Calculated properties

Within RPBE ΔSCF on r²SCAN+rVV10 geometries, a surface Rh atom (bonded to 9 Rh, and to Se of the adsorbate; 0.1 Å above the adsorbate-free surface's top heavy atom) beside reacted H2Se (split into Se (on Rh) and 2 × H (on Rh)) on bare Rh(111) surface (at a coverage of 1.01/nm²) (remark: its lab check passed, but had no case like this; other products may be lower) is found to have a Rh 3d5/2 binding energy (referenced to the Fermi level, calibrated to one measured line) of 307.07 eV and a Rh 3d5/2 core-level shift with respect to the substrate line of -0.15 eV.